Calculations on Na₃Co₂O₅ (C2/m, monoclinic) with r2SCAN+U yield an energy of formation of -1.44 eV per atom.